Calculated properties

According to ωB97M-V//ωB97X-D3(BJ), the gas-phase dissociation GeMe2Cl2 → GeMe2Cl + Cl (remark: not checked against measurements) has a BDE at 0 K of 4.28 eV. At the RPBE ΔSCF on r2SCAN+rVV10 geometries level, a surface Ru atom (bonded to 6 Al and 4 Ru, and to Cl and Mo of the adsorbate; 0.1 Å above the adsorbate-free surface's top heavy atom) beside reacted MoCl5 (split into Cl4Mo (on Al and Ru) and Cl (on Al and Ru)) on bare, unpassivated (110) RuAl (adsorbed at an areal density of 1.00/nm²) (remark: its lab check passed, but had no case like this; its calibration, in a metal, may not carry over; other products may be lower) shows a BE(Ru 3d5/2) relative to the Fermi edge with single-line experimental calibration of 278.80 eV. According to HSE06, a C interstitial (C_{i}) in m-zirconia (charge -1, spin 1/2, about C1 symmetry, nucleus: Zr with 7 O at 2.13 to 2.33 Å and 1 C at 2.19 Å, 2.19 Å from the atom with the most spin) (remark: this charge is never the stable one) has an atomic f spin population ρ_f (PAW sphere) of 0.001 electrons. According to r2SCAN, a freestanding [100]-oriented nanowire, 0.46 nm in diameter, of WSi2 (tungsten disilicide) [I4/mmm] (modeled as a periodic W2Si2 cell of 4 atoms) (remark: this method missed its lab check on elements' work functions; the relaxation wasn't fully converged; magnetic here, unlike the bulk, perhaps spuriously) has a work function of 4.23 eV.